First-principles data

| crystal | symmetry | functional | remark | ΔHf [eV per atom] | experiment |
|---|---|---|---|---|---|
| NaNO2 | Imm2 | MS2 | doubtful: it includes the strain energy of another functional's geometry | -0.89 | formation enthalpy = -359.4 kJ/mol (298 K) |